First-principles data

K2TaVN4 (Pbca), (101) surface
functional: DFT-r2SCAN
surface energy: 1.56 J/m2

Cs3NaCu2Te2S (Cmcm, #63), (010) face
functional: DFT-r2SCAN
surface energy: 0.10 J/m2

NaCaBiMoO6 (Pna21, #33), (100) face
functional: DFT-r2SCAN
surface energy: 0.35 J/m2

MnSn2S2Cl2 (C2/m, #12), (111) face
functional: r²SCAN+rVV10
surface energy: 0.33 J/m2

Ni3Os2Al6 (Immm, #71), (112) face, non-spin-polarized
functional: DFT-r2SCAN
surface energy: 2.10 J/m2

Pd3Au3Zn2Al4 (P4/mmm, #123), (116) face
functional: DFT-r2SCAN
surface energy: 1.02 J/m2

Co2Sn13 (P-1, #2), (001) face, non-spin-polarized
functional: DFT-r2SCAN
surface energy: 0.45 J/m2

Ni3PtGe4 (Pm, #6), (101) face, non-spin-polarized
functional: DFT-r2SCAN
surface energy: 1.40 J/m2

Gd2V2O2Se3 (C2/m, #12), (10-1) face, differently terminated
functional: DFT-r2SCAN
surface energy: 0.98 J/m2

Ba4Cd4Ge19 (I-43m, #217), (110) face
functional: DFT-r2SCAN
remark: may be polar
surface energy: 0.66 J/m2

alpha-AgF2 (Pbca), (100) surface
functional: r²SCAN+rVV10
surface energy: 0.38 J/m2

ScHfFe4 (P63mc, #186), (10-11) face
functional: DFT-r2SCAN
surface energy: 2.35 J/m2

BiBeO(PO4) (P21/c, #14), (10-1) face
functional: DFT-r2SCAN
surface energy: 0.49 J/m2

Zn4(NH2)2ClF5 (Pm, #6), (010) face
functional: DFT-r2SCAN
surface energy: 0.26 J/m2

LaRhO3 (Pnma), (301) surface
functional: DFT-r2SCAN
remark: may be polar
surface energy: 1.60 J/m2

Sc3Ti2Ge3 (Pnma, #62), (021) face
functional: DFT-r2SCAN
surface energy: 1.40 J/m2

Si16C15N (Cm, #8), (010) face
functional: DFT-r2SCAN
surface energy: 2.49 J/m2

Ti2TaC2N (P63/mmc), (10-10) surface
functional: DFT-r2SCAN
surface energy: 2.92 J/m2

NaZr5N7 (Cmcm, #63), (001) face
functional: DFT-r2SCAN
surface energy: 1.48 J/m2

Ba3AgWO6F (P21, #4), (011) face
functional: DFT-r2SCAN
surface energy: 0.62 J/m2

Cu4In3Ga5 (P4/mbm, #127), (201) face
functional: DFT-PBEsol
remark: perhaps lowered by a distortion
surface energy: 0.49 J/m2

Y2Mg2NiCuBi4 (R3m, #160), (01-15) face, non-spin-polarized
functional: r²SCAN+rVV10
surface energy: 0.92 J/m2

Tb2CdTe4 (Fd-3m), (311) surface
functional: r²SCAN+rVV10
surface energy: 0.61 J/m2

Sc2Co21B6 (Fm-3m, #225), (111) face
functional: DFT-r2SCAN
surface energy: 2.34 J/m2

NaNbO2 (P63/mmc, #194), (0001) face
functional: DFT-r2SCAN
remark: may be polar
surface energy: 1.92 J/m2

CaSnTe2 (P4/mmm, #123), (001) face
functional: r²SCAN+rVV10
surface energy: 0.41 J/m2

InAlP2 (Pna21), (120) surface
functional: DFT-r2SCAN
surface energy: 0.77 J/m2

2H-niobium disulfide (P63/mmc, #194), (0001) face
functional: optB86b-vdW
surface energy: 0.24 J/m2

Al2SnTe4 (I422, #97), (310) face
functional: r²SCAN+rVV10
remark: perhaps lowered by a distortion
surface energy: 0.27 J/m2

RhBi3 (Pnma, #62), (001) face
functional: r²SCAN+rVV10
surface energy: 0.39 J/m2

ArXe35 (P-6m2, #187), (11-23) face
functional: r²SCAN+rVV10
surface energy: 0.07 J/m2

silver arsenate (I-42m, #121), (112) face
functional: DFT-r2SCAN
surface energy: 0.47 J/m2